Crystal; Space group; Case; Theory; Remark; Defect formation enthalpy with the Fermi energy at midgap [eV]
BaSr2GaO4F; I4/mcm; La on Sr's site, in the growth that favours it most; r2SCAN with HSE06 band edges; -; -0.18
antiperovskite Ca3BiN; Pm-3m; native N interstitial, in the growth that favours it most; r2SCAN with HSE06 band edges; -; 2.21
Na14Mg2Te9; P-3; Li on Mg's site, in the growth that favours it most; r2SCAN+rVV10 with HSE06 band edges; further charges may be stable; 0.41
B3 ZnO; -; Zn-site vacancy, in the growth that favours it most; r2SCAN with HSE06 band edges; -; 4.14
SrCu2O2; I41/amd; Cu-site vacancy, in the growth that favours it most; r2SCAN with HSE06 band edges; further charges may be stable; 0.41
RuPS; P21/c; substitutional Br impurity at the S site, in the growth that favours it most; r2SCAN with HSE06 band edges; -; 2.27
Ta2O3(TeO3)2; P21/c; substitutional Sb impurity at the Te site, site 4e at 0.13 0.64 0.82, in the growth that favours it most; r2SCAN with HSE06 band edges; -; 0.77
8H-ZnS; P63mc; S vacancy, site 2b at 1/3 2/3 0.47, in the growth that favours it most; r2SCAN with HSE06 band edges; further charges may be stable; 2.01
NASICON-type RbZr2(PO4)3; -; O-site vacancy, site 36f at 0.03 0.2 0.9, in the growth that favours it most; r2SCAN with HSE06 band edges; -; 1.54
K2Cd(SeO3)2; R-3m; native O interstitial, in the growth that favours it most; r2SCAN with HSE06 band edges; further charges may be stable; 1.87
delta-GeS2; -; substitutional Al impurity at the Ge site, in the growth that favours it most; r2SCAN+rVV10 with HSE06 band edges; further charges may be stable; 0.41
rock-salt BaTe; -; substitutional La impurity at the Ba site, in the growth that favours it most; r2SCAN+rVV10 with HSE06 band edges; -; -0.73